Computed values

## (31-41) TB in h.c.p. Zr
r²SCAN results
remark: not checked against measurements; r2SCAN puts another bulk phase lower; a lower structure may exist; may depend on the cell's size; the boundary is a wide layer
work of separation to the crystal's plain, relaxed faces: 3.09 J/m²

## β-Ga2O3 (space group C2/m) doped with 3.2×10²¹ cm⁻³ F (5.56% substitution on the O sublattice), periodic array of neutral dopants, site beside 3 Ga (1 of them tetrahedral), at the undoped r2SCAN lattice, site symmetry m, no spin-orbit coupling
HSE06 on r²SCAN geometries results
remark: not checked against measurements; another form is close in energy, and other methods may prefer it
Fermi level above the conduction band edge (undoped host with as many electrons in rigid bands): 1.933 eV
density of states at the Fermi level (undoped host with as many electrons in rigid bands): 3.4e+21 per eV per cm³

## amorphous Si3N4 with 4.3 NH2 and 4.3 NH per nm², MoO2Cl2 adsorbed on a full inhibitor layer of HCOOH (bound by HCOOH + NH2* → CHO2* + NH3; 4.3 per nm²), less one molecule per cell,, 1.16 nm² cell
transition-state theory on optB88-vdW//r²SCAN+rVV10 results
remark: not checked against measurements; one patch of a glass that a learned potential made; the slab has a lower form; with estimated vibrations
Arrhenius activation energy of molecular desorption (400 °C): 1.09 eV
log10 of the rate constant of molecular desorption in s⁻¹ (250 °C): 6.4
log10 of the rate constant of molecular desorption in s⁻¹ (400 °C): 8.7
log10 of the rate constant of molecular desorption in s⁻¹ (550 °C): 10.2

## reaction PhEt* + O* → cyclo[C(CHCH3)CHCHCHCHCH]* + OH* on Mo(321), PhEt: ethylbenzene
RPBE//rev-vdW-DF2 results
remark: not checked against measurements
reaction energy (each species adsorbed separately): -0.14 eV

## gas-phase reaction Sr(dmp)2 → Sr(dmp) + dmp, dmp: 3-dimethylaminopropyl
a collision-limit estimate on CCSD(T)//PBE0-D3(BJ) results
remark: not checked against measurements
log10 of an upper bound on the high-pressure rate constant in s⁻¹ (200 °C): -7.6
log10 of an upper bound on the high-pressure rate constant in s⁻¹ (300 °C): -2.6
log10 of an upper bound on the high-pressure rate constant in s⁻¹ (400 °C): 0.9

## boron- and lanthanum-codoped wurtzite AlN, with 8.33% and 8.33% of cation sites occupied, respectively, stress-free, one quasi-random Al40B4La4N48 cell
LDA results
static permittivity perpendicular to c (at fixed strain): 10.90
static permittivity along c (at fixed strain): 12.00

## IGZO (P2/m, monoclinic), nearest-neighbor O_i–Al_Ga pair, Ga and Zn ordered in rows, charge +1, spin 1/2, about Cs symmetry, nucleus: In with 6 O at 2.13 to 2.36 Å, 2.36 Å from the atom with the most spin
HSE06 results
remark: the isotropic part lacks core polarization
isotropic ¹¹⁵In hyperfine coupling a: -12.8 MHz
axial ¹¹⁵In hyperfine coupling b (A∥ = a + 2b): -0.58 MHz

## a-Al2O3 with a surface OH coverage of 7.2 per nm², inhibitor layer of aniline (bound by aniline + OH* → C6H6N* + H2O), 1.11 nm² cell
ωB97M-V//r²SCAN+rVV10 results
remark: r2SCAN+rVV10 missed its lab check on layers' densities and losses; one patch of a glass that a learned potential made; the full layer is unfavourable at 200 °C and 100 Pa; the slab has a lower form
reaction energy per added molecule (from 3.6 to 4.5 per nm²): 0.34 eV
reaction energy per added molecule (from 4.5 to 5.4 per nm²): 1.57 eV

## reaction of adsorbed NH3 with adsorbed Cl to form adsorbed NH2 and HCl on the Si-terminated (210) surface of TiSi (lattice constants b < c < a)
RPBE//rev-vdW-DF2 results
remark: a lower minimum lies just before the saddle
activation barrier from the separately adsorbed reactants: 1.75 eV

## N_O in a-In2O3, at an O site originally bonded to In at 2.09 Å, In at 2.14 Å, In at 2.21 Å, In at 2.27 Å
r²SCAN results
remark: a learned potential made the glass; not checked against measurements, and a related check on crystals missed; one site in one model
transition level above valence band (+1/-1): 0.88 eV

## Cu (Fm-3m), interstitial C, most stable site, C next to 6 Cu, C taken from CH4 with release of H2
r²SCAN results
remark: this method missed its lab check on heats of solution
solution energy (without zero-point energy): 3.94 eV
solution energy (with zero-point energy): 3.38 eV

## monoclinic HfO2 (P21/c), Si on Hf's site next to interstitial H, charge -1, C1 symmetry, local vibrational mode: the 2nd highest of 6, a bend or wag of H across its bond to Si
HSE06 at r²SCAN's lattice results
harmonic wavenumber: 979 cm-1